DFT results

| compound | case | functional | remark | result |
|---|---|---|---|---|
| uncovered Pt(111) substrate | one impact of a neutral 6.8 eV Xe atom, incidence angle 45° from the surface normal, impact parameters 1.71 and 0.47 Å to two top-layer Pt atoms, slab at 0 K, depth measured from the topmost host atom, positive inward | r2SCAN molecular dynamics | one trajectory, not a mean | instantaneous slab kinetic energy (t = 379.7 fs) 1.10 eV |
| uncovered W(110) substrate | one impact of a neutral 5 eV Cl atom, incidence: normal, aim offset: 0.1 Å from the highest W, impact parameters: 0.10 Å (W, top) and 1.48 Å (W, 2.1 Å below top), slab: 0 K, depth origin: highest host atom (negative = above) | r2SCAN molecular dynamics | one trajectory, not a mean | instantaneous slab kinetic energy (t = 62.2 fs) 1.66 eV; instantaneous slab kinetic energy (t = 106.9 fs) 0.83 eV |